Computed values

Within DLPNO-CCSD(T)/CBS//B3LYP-D4 plus ωB97M-V/SMD solvation, the aqueous cleavage of the Si-N bond of Si(NHSiH3)2F-NHSiH3 (a cluster model of silicon nitride) by water (3 further explicit waters, in pure water, associative path) (remark: this method missed its lab check) is found to have a Gibbs energy of the reactant complex relative to the separated reactants (25 °C) of 24.8 kJ/mol, a Gibbs energy of the first transition state relative to the separated reactants (Si-O forms, 25 °C) of 46.6 kJ/mol, a Gibbs energy of the first intermediate relative to the separated reactants (adduct, 25 °C) of 39.2 kJ/mol, a Gibbs energy of the second transition state relative to the separated reactants (3 H transfers, 25 °C) of 80.6 kJ/mol, a Gibbs energy of the second intermediate relative to the separated reactants (adduct, 25 °C) of 17.0 kJ/mol and a Gibbs energy of the third transition state relative to the separated reactants (Si-N breaks, 25 °C) of 18.2 kJ/mol.
the aqueous cleavage of the Si-Si bond of Si(OH)2F-SiH3 (a cluster model of silicon) by HF (3 further explicit waters, etchant at 1 mol/L, associative path) was studied in PBE0-D3(BJ)/SMD//B3LYP-D4 (remark: this method missed its lab check), where its Gibbs energy of the reactant complex relative to the separated reactants (25 °C) equals 12.4 kJ/mol, its Gibbs energy of the first transition state relative to the separated reactants (Si-F forms and 2 H transfers, 25 °C) equals 35.6 kJ/mol, its Gibbs energy of the intermediate relative to the separated reactants (adduct, 25 °C) equals 24.7 kJ/mol, its Gibbs energy of the second transition state relative to the separated reactants (Si-Si breaks and 3 H transfers, 25 °C) equals 82.9 kJ/mol and its Gibbs energy of the product complex relative to the separated reactants (25 °C) equals -97.0 kJ/mol.
the aqueous-phase F⁻ attack that cleaves the Si–N bond of the SiN_x model cluster Si(OH)3-NHSiH3 (1 further explicit water, etchant at 1 mol/L, associative path) was studied in DLPNO-CCSD(T)/CBS//B3LYP-D4 plus ωB97M-V/SMD solvation (remark: this method missed its lab check; with so few waters the separated reactants lie too high, so the etchant seems too reactive), where its Gibbs energy of the reactant complex relative to the separated reactants (25 °C) equals -13.2 kJ/mol, its Gibbs energy of the first transition state relative to the separated reactants (Si-F forms, 25 °C) equals 6.2 kJ/mol, its Gibbs energy of the first intermediate relative to the separated reactants (adduct, 25 °C) equals -15.7 kJ/mol, its Gibbs energy of the second intermediate relative to the separated reactants (adduct, 25 °C) equals 33.7 kJ/mol and its Gibbs energy of the product complex relative to the separated reactants (25 °C) equals -30.7 kJ/mol.
N(CH3)4⁺-assisted Si–O cleavage by aqueous OH⁻ in the Si(OH)3-OSi(OH)3 model of SiO2 (associative reaction path, 1 M etchant as a preformed complex, 3 added explicit waters) was studied in r²SCAN-D4/SMD//B3LYP-D4 (remark: this method missed its lab check), where its Gibbs energy of the reactant complex relative to the separated reactants (25 °C) equals -42.6 kJ/mol, its Gibbs energy of the first transition state relative to the separated reactants (Si-O forms and 2 H transfers, 25 °C) equals 6.9 kJ/mol, its Gibbs energy of the intermediate relative to the separated reactants (adduct, 25 °C) equals -13.0 kJ/mol, its Gibbs energy of the second transition state relative to the separated reactants (Si-O breaks, 25 °C) equals 10.9 kJ/mol and its Gibbs energy of the product complex relative to the separated reactants (25 °C) equals -30.2 kJ/mol.
the aqueous-phase reaction of the HF2⁻ anion with the cyclic silicon nitride cluster Si(NH2)2NH(SiH2NH) that breaks the Si–N bond of Si(NH2)2-NH (extra explicit waters: 3, etchant: 1 M, mechanism: associative) was studied in LC-ωPBE-D3(BJ)/SMD//B3LYP-D4 (remark: this method missed its lab check), where its Gibbs energy of the reactant complex relative to the separated reactants (25 °C) equals 28.4 kJ/mol, its Gibbs energy of the first transition state relative to the separated reactants (Si-F forms, 25 °C) equals 39.2 kJ/mol, its Gibbs energy of the first intermediate relative to the separated reactants (adduct, 25 °C) equals -23.5 kJ/mol, its Gibbs energy of the second intermediate relative to the separated reactants (adduct, 25 °C) equals -40.2 kJ/mol and its Gibbs energy of the product complex relative to the separated reactants (25 °C) equals -110.9 kJ/mol.
the aqueous oxidation of the Si-Si bond of SiH2(OH)-SiH2CH3 (a cluster model of carbon-doped silicon) by peracetic acid (with 3 extra water molecules treated explicitly, 1 mol L⁻¹ etchant, oxidation via a multistep mechanism) was studied in r²SCAN-D4/SMD//B3LYP-D4 (remark: this method missed its lab check), where its Gibbs energy of the reactant complex relative to the separated reactants (25 °C) equals 16.2 kJ/mol, its Gibbs energy of the first intermediate relative to the separated reactants (adduct, 25 °C) equals 61.1 kJ/mol, its Gibbs energy of the second intermediate relative to the separated reactants (adduct, 25 °C) equals 34.3 kJ/mol, its Gibbs energy of the third transition state relative to the separated reactants (2 Si-O bonds form, Si-Si breaks and O-O breaks, 25 °C) equals 35.2 kJ/mol and its Gibbs energy of the product complex relative to the separated reactants (25 °C) equals -521.8 kJ/mol.
the aqueous cleavage of the Ge-H bond of Ge(OH)3-H by water (3 further explicit waters, in pure water, associative path) was studied in ωB97M-V/SMD//B3LYP-D4 (remark: this method missed its lab check), where its Gibbs energy of the reactant complex relative to the separated reactants (25 °C) equals 13.9 kJ/mol, its Gibbs energy of the intermediate relative to the separated reactants (adduct, 25 °C) equals 81.2 kJ/mol, its Gibbs energy of the second transition state relative to the separated reactants (Ge-H breaks and H transfer, 25 °C) equals 145.4 kJ/mol and its Gibbs energy of the product complex relative to the separated reactants (25 °C) equals 2.7 kJ/mol.
Within ωB97M-V/C-PCM//B3LYP-D4, water-induced Ge–Si bond scission in aqueous GeHF2-SiH3 (a molecular model of SiGe) (microsolvated by 3 additional waters, in pure water, associative channel) (remark: this method missed its lab check) is found to have a Gibbs energy of the reactant complex relative to the separated reactants (25 °C) of 13.6 kJ/mol, a Gibbs energy of the first transition state relative to the separated reactants (Ge-O forms and H transfer, 25 °C) of 65.8 kJ/mol, a Gibbs energy of the intermediate relative to the separated reactants (adduct, 25 °C) of 39.8 kJ/mol, a Gibbs energy of the second transition state relative to the separated reactants (Ge-Si breaks and H transfer, 25 °C) of 177.3 kJ/mol and a Gibbs energy of the product complex relative to the separated reactants (25 °C) of -1.1 kJ/mol.
Within PBE0-D3(BJ)/SMD//B3LYP-D4, the wet-etch reaction in which liquid water breaks the Si-Si bond of silicon modeled as a Si(SiH3)2(OH)-SiH3 cluster (microsolvated by 3 additional waters, in pure water, associative channel) (remark: this method missed its lab check) is found to have a Gibbs energy of the reactant complex relative to the separated reactants (25 °C) of 6.3 kJ/mol, a Gibbs energy of the first transition state relative to the separated reactants (Si-O forms and 2 H transfers, 25 °C) of 85.8 kJ/mol, a Gibbs energy of the intermediate relative to the separated reactants (adduct, 25 °C) of 86.6 kJ/mol, a Gibbs energy of the second transition state relative to the separated reactants (Si-Si breaks and 2 H transfers, 25 °C) of 104.5 kJ/mol and a Gibbs energy of the product complex relative to the separated reactants (25 °C) of -56.2 kJ/mol.
Within r²SCAN-D4/SMD//B3LYP-D4, the cleavage of the Ge–Ge bond in Ge(GeH3)(OH)2-GeH3 (Ge cluster model) by F⁻ in aqueous solution (1 M etchant, +3 explicit H2O, direct reaction, no adduct formed) (remark: this method missed its lab check) is found to have a Gibbs energy of the reactant complex relative to the separated reactants (25 °C) of 19.8 kJ/mol, a Gibbs energy of the first transition state relative to the separated reactants (Ge-F forms and Ge-Ge breaks, 25 °C) of 101.5 kJ/mol, a Gibbs energy of the intermediate relative to the separated reactants (with the bond broken and a new group on the center, 25 °C) of 90.0 kJ/mol, a Gibbs energy of the second transition state relative to the separated reactants (H transfer, 25 °C) of 97.2 kJ/mol and a Gibbs energy of the product complex relative to the separated reactants (25 °C) of 34.1 kJ/mol.
Within ωB97M-V/C-PCM//B3LYP-D4, Si–C bond cleavage by HF in the low-k organosilicate cluster model SiF3-CH3 in aqueous solution (extra explicit waters: 2, etchant: 1 M, mechanism: associative) (remark: this method missed its lab check) is found to have a Gibbs energy of the reactant complex relative to the separated reactants (25 °C) of 34.0 kJ/mol, a Gibbs energy of the first transition state relative to the separated reactants (Si-F forms and H transfer, 25 °C) of 50.3 kJ/mol, a Gibbs energy of the intermediate relative to the separated reactants (adduct, 25 °C) of 53.4 kJ/mol, a Gibbs energy of the second transition state relative to the separated reactants (Si-O forms, Si-C breaks and 2 H transfers, 25 °C) of 153.6 kJ/mol and a Gibbs energy of the product complex relative to the separated reactants (25 °C) of -55.4 kJ/mol.
Within ωB97M-V/C-PCM//B3LYP-D4, the reaction in water in which HF, acting with acetic acid, cleaves the Si–O bond of a Si(OH)F2-OSiH3 cluster used to model SiO2 (associative reaction path, 1 M etchant as a preformed complex, 3 added explicit waters) (remark: this method missed its lab check) is found to have a Gibbs energy of the reactant complex relative to the separated reactants (25 °C) of 21.5 kJ/mol, a Gibbs energy of the first transition state relative to the separated reactants (Si-F forms, 25 °C) of 50.6 kJ/mol, a Gibbs energy of the first intermediate relative to the separated reactants (adduct, 25 °C) of 11.4 kJ/mol, a Gibbs energy of the second transition state relative to the separated reactants (H transfer, 25 °C) of 43.1 kJ/mol, a Gibbs energy of the second intermediate relative to the separated reactants (adduct, 25 °C) of 36.3 kJ/mol and a Gibbs energy of the product complex relative to the separated reactants (25 °C) of 40.7 kJ/mol.
Within LC-ωPBE-D3(BJ)/SMD//B3LYP-D4, the aqueous cleavage of the Si-C bond of SiF3-CH3 (a cluster model of a low-k organosilicate) by F⁻ (3 further explicit waters, etchant at 1 mol/L, associative path) (remark: this method missed its lab check) is found to have a Gibbs energy of the reactant complex relative to the separated reactants (25 °C) of 38.4 kJ/mol, a Gibbs energy of the first transition state relative to the separated reactants (Si-F forms and Si-O forms, 25 °C) of 96.8 kJ/mol, a Gibbs energy of the intermediate relative to the separated reactants (adduct, 25 °C) of 28.5 kJ/mol, a Gibbs energy of the second transition state relative to the separated reactants (Si-C breaks and H transfer, 25 °C) of 128.9 kJ/mol and a Gibbs energy of the product complex relative to the separated reactants (25 °C) of -93.5 kJ/mol.
Within ωB97M-V/C-PCM//B3LYP-D4, the aqueous cleavage of the P-O bond of [PH(O)(OH)-OPH(O)2]⁻ by water (direct mechanism in pure water, no adduct, 3 extra explicit H2O) (remark: this method missed its lab check) is found to have a Gibbs energy of the reactant complex relative to the separated reactants (25 °C) of 5.4 kJ/mol, a Gibbs energy of the transition state relative to the separated reactants (P-O forms, P-O breaks and H transfer, 25 °C) of 98.3 kJ/mol and a Gibbs energy of the product complex relative to the separated reactants (25 °C) of -21.2 kJ/mol.
aqueous-phase Si–N bond scission by HF + H3O⁺ in the SiCN model cluster Si(NH2)3-N(CH3)SiH3 (associative reaction path, 1 M etchant as a preformed complex, 3 added explicit waters) was studied in r²SCAN-D4/SMD//B3LYP-D4 (remark: this method missed its lab check), where its Gibbs energy of the reactant complex relative to the separated reactants (25 °C) equals -44.6 kJ/mol, its Gibbs energy of the first transition state relative to the separated reactants (Si-F forms, 25 °C) equals -25.5 kJ/mol, its Gibbs energy of the first intermediate relative to the separated reactants (adduct, 25 °C) equals -105.6 kJ/mol, its Gibbs energy of the second transition state relative to the separated reactants (Si-O forms, 25 °C) equals -74.3 kJ/mol, its Gibbs energy of the second intermediate relative to the separated reactants (adduct, 25 °C) equals -87.7 kJ/mol and its Gibbs energy of the third transition state relative to the separated reactants (2 H transfers, 25 °C) equals -85.4 kJ/mol.
the aqueous cleavage of the B-N bond of B(OH)2-NHBH2 (a cluster model of boron nitride) by HF (3 further explicit waters, etchant at 1 mol/L, associative path) was studied in PBE0-D3(BJ)/SMD//B3LYP-D4 (remark: this method missed its lab check), where its Gibbs energy of the reactant complex relative to the separated reactants (25 °C) equals 20.4 kJ/mol, its Gibbs energy of the first transition state relative to the separated reactants (B-F forms and H transfer, 25 °C) equals 59.0 kJ/mol, its Gibbs energy of the first intermediate relative to the separated reactants (adduct, 25 °C) equals 37.8 kJ/mol, its Gibbs energy of the second transition state relative to the separated reactants (H transfer, 25 °C) equals 63.9 kJ/mol, its Gibbs energy of the second intermediate relative to the separated reactants (adduct, 25 °C) equals 47.3 kJ/mol and its Gibbs energy of the product complex relative to the separated reactants (25 °C) equals -13.9 kJ/mol.
Within r²SCAN-D4/SMD//B3LYP-D4, the Hf-O bond-breaking reaction in wet etching of Hf silicate by aqueous HF (cluster model HfF3-OSi(OH)3) (3 added explicit waters, c(etchant) = 1 mol/L, via initial addition of the new group to the metal) (remark: this method missed its lab check; includes the metal's uptake of water; the metal may hold too few waters; forms with a further bridge, which can be much lower, were left out) is found to have a Gibbs energy of the reactant complex relative to the separated reactants (25 °C) of -81.1 kJ/mol, a Gibbs energy of the first transition state relative to the separated reactants (Hf-F forms, 25 °C) of -39.2 kJ/mol, a Gibbs energy of the first intermediate relative to the separated reactants (with the bond whole and a new group other than water on the metal, 25 °C) of -47.0 kJ/mol, a Gibbs energy of the second intermediate relative to the separated reactants (with the bond whole and a new group other than water on the metal, 25 °C) of -82.9 kJ/mol, a Gibbs energy of the third intermediate relative to the separated reactants (with the bond whole and a new group other than water on the metal, 25 °C) of -91.8 kJ/mol and a Gibbs energy of the fourth transition state relative to the separated reactants (Hf-O breaks, 25 °C) of -69.4 kJ/mol.
the aqueous cleavage of the Si-N bond of Si(OH)3-NHSi(OH)3 (a cluster model of silicon nitride) by OH⁻ (3 further explicit waters, etchant at 1 mol/L, associative path) was studied in r²SCAN-D4/SMD//B3LYP-D4 (remark: this method missed its lab check), where its Gibbs energy of the reactant complex relative to the separated reactants (25 °C) equals -24.0 kJ/mol, its Gibbs energy of the first transition state relative to the separated reactants (Si-O forms and H transfer, 25 °C) equals 24.2 kJ/mol, its Gibbs energy of the first intermediate relative to the separated reactants (adduct, 25 °C) equals -0.1 kJ/mol, its Gibbs energy of the second transition state relative to the separated reactants (H transfer, 25 °C) equals 18.0 kJ/mol, its Gibbs energy of the second intermediate relative to the separated reactants (adduct, 25 °C) equals -17.8 kJ/mol and its Gibbs energy of the third transition state relative to the separated reactants (Si-N breaks, 25 °C) equals -16.5 kJ/mol.
Within PBE0-D3(BJ)/SMD//B3LYP-D4, Si-Si bond cleavage in Si(SiH3)2(OH)-SiH3 (a cluster model of silicon) by HF2⁻ in aqueous solution (1 further explicit water, etchant at 1 mol/L, associative path) (remark: this method missed its lab check; with so few waters the separated reactants lie too high, so the etchant seems too reactive) is found to have a Gibbs energy of the reactant complex relative to the separated reactants (25 °C) of 14.6 kJ/mol, a Gibbs energy of the first transition state relative to the separated reactants (Si-F forms, 25 °C) of 58.1 kJ/mol, a Gibbs energy of the first intermediate relative to the separated reactants (adduct, 25 °C) of 42.0 kJ/mol, a Gibbs energy of the second intermediate relative to the separated reactants (with the bond broken and a new group on the center, 25 °C) of 67.4 kJ/mol and a Gibbs energy of the product complex relative to the separated reactants (25 °C) of -63.8 kJ/mol.
the aqueous cleavage of the Si-F bond of Si(OSiH3)3-F (a cluster model of fluorinated SiO2) by OH⁻ (extra explicit waters: 3, etchant: 1 M, mechanism: associative) was studied in DLPNO-CCSD(T)/CBS//B3LYP-D4 plus ωB97M-V/SMD solvation (remark: this method missed its lab check), where its Gibbs energy of the reactant complex relative to the separated reactants (25 °C) equals 39.5 kJ/mol, its Gibbs energy of the intermediate relative to the separated reactants (adduct, 25 °C) equals -19.3 kJ/mol, its Gibbs energy of the second transition state relative to the separated reactants (Si-F breaks, 25 °C) equals -9.4 kJ/mol and its Gibbs energy of the product complex relative to the separated reactants (25 °C) equals -23.4 kJ/mol.
Within LC-ωPBE-D3(BJ)/SMD//B3LYP-D4, the breaking of the Sn-O bond in a cluster model of SnO2, Sn(OH)3-OSn(OH)3, on reaction with NH3 in the aqueous phase (3 added explicit waters, c(etchant) = 1 mol/L, via initial addition of the new group to the metal) (remark: this method missed its lab check; includes the metal's uptake of water; the metal may hold too few waters; forms with a further bridge, which can be much lower, were left out) is found to have a Gibbs energy of the reactant complex relative to the separated reactants (25 °C) of -92.3 kJ/mol, a Gibbs energy of the first transition state relative to the separated reactants (Sn-N forms, 25 °C) of -49.1 kJ/mol, a Gibbs energy of the intermediate relative to the separated reactants (with the bond whole and a new group other than water on the metal, 25 °C) of -122.2 kJ/mol, a Gibbs energy of the second transition state relative to the separated reactants (Sn-O breaks, 25 °C) of -65.5 kJ/mol and a Gibbs energy of the product complex relative to the separated reactants (25 °C) of -72.1 kJ/mol.
Within DLPNO-CCSD(T)/CBS//B3LYP-D4 plus ωB97M-V/SMD solvation, the aqueous oxidation of the Si-Si bond of SiH2(OH)-SiH2PH2 (a cluster model of phosphorus-doped silicon) by H2O2 (with 3 extra water molecules treated explicitly, 1 mol L⁻¹ etchant, oxidation via a multistep mechanism) (remark: this method missed its lab check) is found to have a Gibbs energy of the reactant complex relative to the separated reactants (25 °C) of 30.0 kJ/mol, a Gibbs energy of the first intermediate relative to the separated reactants (adduct, 25 °C) of 90.1 kJ/mol, a Gibbs energy of the second transition state relative to the separated reactants (2 H transfers, 25 °C) of 95.8 kJ/mol, a Gibbs energy of the second intermediate relative to the separated reactants (adduct, 25 °C) of 48.5 kJ/mol, a Gibbs energy of the third transition state relative to the separated reactants (Si-O forms, Si-Si breaks, O-O breaks and 3 H transfers, 25 °C) of 88.6 kJ/mol and a Gibbs energy of the product complex relative to the separated reactants (25 °C) of -523.0 kJ/mol.
the aqueous cleavage of the Si-N bond of Si(NHSiH3)(OSiH3)(OH)-NHSiH3 (a cluster model of silicon oxynitride) by water (helped by H3PO4) (3 further explicit waters, etchant at 1 mol/L, associative path) was studied in ωB97M-V/SMD//B3LYP-D4 (remark: this method missed its lab check), where its Gibbs energy of the reactant complex relative to the separated reactants (25 °C) equals 31.0 kJ/mol, its Gibbs energy of the first transition state relative to the separated reactants (Si-O forms, 25 °C) equals 51.2 kJ/mol, its Gibbs energy of the first intermediate relative to the separated reactants (adduct, 25 °C) equals 38.0 kJ/mol, its Gibbs energy of the second intermediate relative to the separated reactants (adduct, 25 °C) equals 27.4 kJ/mol, its Gibbs energy of the third transition state relative to the separated reactants (Si-N breaks, 25 °C) equals 36.4 kJ/mol and its Gibbs energy of the product complex relative to the separated reactants (25 °C) equals -29.2 kJ/mol.
the aqueous cleavage of the Zn-O bond of Zn(OH)(H2O)2-OGa(OH)2(H2O) (a cluster model of an oxide of In, Ga, Zn or Sn, such as IGZO or ITO) by oxalic acid (3 added explicit waters, c(etchant) = 1 mol/L, via initial addition of the new group to the metal) was studied in ωB97M-V/C-PCM//B3LYP-D4 (remark: this method missed its lab check; includes the metal's uptake of water; the metal may hold too few waters; forms with a further bridge, which can be much lower, were left out), where its Gibbs energy of the reactant complex relative to the separated reactants (25 °C) equals -34.8 kJ/mol, its Gibbs energy of the first transition state relative to the separated reactants (Zn-O forms, 25 °C) equals -25.1 kJ/mol, its Gibbs energy of the first intermediate relative to the separated reactants (with the bond whole and a new group other than water on the metal, 25 °C) equals -57.8 kJ/mol, its Gibbs energy of the second transition state relative to the separated reactants (Zn-O forms, 25 °C) equals -46.7 kJ/mol, its Gibbs energy of the second intermediate relative to the separated reactants (with the bond whole and a new group other than water on the metal, 25 °C) equals -67.1 kJ/mol and its Gibbs energy of the third intermediate relative to the separated reactants (with the bond whole and a new group other than water on the metal, 25 °C) equals -67.5 kJ/mol.
Within DLPNO-CCSD(T)/CBS//B3LYP-D4 plus ωB97M-V/SMD solvation, aqueous Si-O scission with F⁻ as the etching species (Si(OH)3-OSiH3 cluster for SiO2) (no further explicit waters, etchant at 1 mol/L, associative path) (remark: this method missed its lab check; with so few waters the separated reactants lie too high, so the etchant seems too reactive) is found to have a Gibbs energy of the reactant complex relative to the separated reactants (25 °C) of -41.4 kJ/mol, a Gibbs energy of the first transition state relative to the separated reactants (Si-F forms, 25 °C) of -24.2 kJ/mol, a Gibbs energy of the intermediate relative to the separated reactants (adduct, 25 °C) of -57.5 kJ/mol, a Gibbs energy of the second transition state relative to the separated reactants (Si-O breaks, 25 °C) of -15.2 kJ/mol and a Gibbs energy of the product complex relative to the separated reactants (25 °C) of -39.0 kJ/mol.
Within LC-ωPBE-D3(BJ)/SMD//B3LYP-D4, Hf–O bond scission in Hf(OH)2F-OHf(OH)3, a molecular model of HfO2, via acidic hydrolysis with H3O⁺ in water (reactants plus 3 explicit H2O, etchant conc. 1 M, hydrolysis route) (remark: this method missed its lab check; includes the metal's uptake of water; the metal may hold too few waters; forms with a further bridge, which can be much lower, were left out) is found to have a Gibbs energy of the reactant complex relative to the separated reactants (25 °C) of -139.3 kJ/mol, a Gibbs energy of the transition state relative to the separated reactants (Hf-O breaks, 25 °C) of -75.2 kJ/mol and a Gibbs energy of the product complex relative to the separated reactants (25 °C) of -95.2 kJ/mol.
Within PBE0-D3(BJ)/SMD//B3LYP-D4, acid hydrolysis of the Si–N bond in the silicon nitride cluster model Si(NHSiH3)2F-NHSiH3 by H3O⁺ in aqueous solution (extra explicit waters: 3, etchant: 1 M, mechanism: associative) (remark: this method missed its lab check) is found to have a Gibbs energy of the reactant complex relative to the separated reactants (25 °C) of 28.8 kJ/mol, a Gibbs energy of the first transition state relative to the separated reactants (Si-O forms, 25 °C) of 49.2 kJ/mol, a Gibbs energy of the first intermediate relative to the separated reactants (adduct, 25 °C) of 28.7 kJ/mol, a Gibbs energy of the second transition state relative to the separated reactants (H transfer, 25 °C) of 38.0 kJ/mol, a Gibbs energy of the second intermediate relative to the separated reactants (adduct, 25 °C) of 25.3 kJ/mol and a Gibbs energy of the third transition state relative to the separated reactants (H transfer, 25 °C) of 32.3 kJ/mol.
the aqueous cleavage of the Al-O bond of [Al(OH)(H2O)4-OH2]²⁺ by water (neat H₂O, water-exchange pathway, 3 added explicit H₂O) was studied in ωB97M-V/C-PCM//B3LYP-D4 (remark: this method missed its lab check; continuum solvation is poor at so high a charge), where its Gibbs energy of the reactant complex relative to the separated reactants (25 °C) equals -28.6 kJ/mol, its Gibbs energy of the transition state relative to the separated reactants (Al-O breaks, 25 °C) equals 0.9 kJ/mol and its Gibbs energy of the product complex relative to the separated reactants (25 °C) equals -35.3 kJ/mol.
the aqueous oxidation of the Si-H bond of Si(OSiH3)2(SiH3)-H (a cluster model of silicon's native oxide) by peracetic acid (with 3 extra water molecules treated explicitly, 1 mol L⁻¹ etchant, oxidation via a multistep mechanism) was studied in r²SCAN-D4/SMD//B3LYP-D4 (remark: this method missed its lab check), where its Gibbs energy of the reactant complex relative to the separated reactants (25 °C) equals 27.3 kJ/mol, its Gibbs energy of the first transition state relative to the separated reactants (Si-O forms and 2 H transfers, 25 °C) equals 56.0 kJ/mol, its Gibbs energy of the intermediate relative to the separated reactants (adduct, 25 °C) equals 53.4 kJ/mol, its Gibbs energy of the second transition state relative to the separated reactants (H-O forms, Si-H breaks, O-O breaks and H transfer, 25 °C) equals 55.5 kJ/mol and its Gibbs energy of the product complex relative to the separated reactants (25 °C) equals -431.6 kJ/mol.
Within ωB97M-V/SMD//B3LYP-D4, the oxidative attack of H2O2 on the Si–Ge bond of the Si(OH)3–GeH3 cluster model of SiGe in water (with 3 extra water molecules treated explicitly, 1 mol L⁻¹ etchant, oxidation via a multistep mechanism) (remark: this method missed its lab check) is found to have a Gibbs energy of the reactant complex relative to the separated reactants (25 °C) of 20.5 kJ/mol, a Gibbs energy of the intermediate relative to the separated reactants (adduct, 25 °C) of 74.4 kJ/mol, a Gibbs energy of the second transition state relative to the separated reactants (Ge-O forms, Si-Ge breaks, O-O breaks and 2 H transfers, 25 °C) of 95.9 kJ/mol and a Gibbs energy of the product complex relative to the separated reactants (25 °C) of -456.4 kJ/mol.
the wet-etch reaction in which liquid water breaks the Si-Si bond of silicon modeled as a Si(OH)2F-SiH3 cluster (microsolvated by 3 additional waters, in pure water, associative channel) was studied in ωB97M-V/C-PCM//B3LYP-D4 (remark: this method missed its lab check), where its Gibbs energy of the reactant complex relative to the separated reactants (25 °C) equals 7.5 kJ/mol, its Gibbs energy of the first transition state relative to the separated reactants (Si-O forms and H transfer, 25 °C) equals 61.3 kJ/mol, its Gibbs energy of the intermediate relative to the separated reactants (adduct, 25 °C) equals 55.6 kJ/mol, its Gibbs energy of the second transition state relative to the separated reactants (Si-Si breaks and 3 H transfers, 25 °C) equals 94.3 kJ/mol and its Gibbs energy of the product complex relative to the separated reactants (25 °C) equals -103.7 kJ/mol.
Within DLPNO-CCSD(T)/CBS//B3LYP-D4 plus ωB97M-V/SMD solvation, HF2⁻-mediated Si–Ge bond scission in the SiGe model cluster Si(GeH3)(OH)2-GeH3 in water (no further explicit waters, etchant at 1 mol/L, associative path) (remark: this method missed its lab check; with so few waters the separated reactants lie too high, so the etchant seems too reactive) is found to have a Gibbs energy of the reactant complex relative to the separated reactants (25 °C) of -3.3 kJ/mol, a Gibbs energy of the first transition state relative to the separated reactants (Si-F forms, 25 °C) of 36.2 kJ/mol, a Gibbs energy of the first intermediate relative to the separated reactants (adduct, 25 °C) of 13.8 kJ/mol, a Gibbs energy of the second transition state relative to the separated reactants (Si-Ge breaks, 25 °C) of 13.4 kJ/mol, a Gibbs energy of the second intermediate relative to the separated reactants (with the bond broken and a new group on the center, 25 °C) of 2.3 kJ/mol and a Gibbs energy of the third transition state relative to the separated reactants (2 H transfers, 25 °C) of 3.6 kJ/mol.